Simulation summary

With PBEsol, we obtain for Cs2PbSnBr4Cl2 [I4/mmm] (remark: doubtful: the cell and its end members may not have kept one structure) an energy relative to the composition-weighted average of Cs₂PbSnBr₆ and Cs₂PbSnCl₆ in their Fm-3m forms of 1.207 meV/atom.

Calculations on Cs2PbSnBr2Cl4 [I4/mmm] with r2SCAN (remark: doubtful: the cell and its end members may not have kept one structure) yield an energy relative to the composition-weighted average of Cs₂PbSnBr₆ and Cs₂PbSnCl₆ in their Fm-3m forms of 2.168 meV/atom.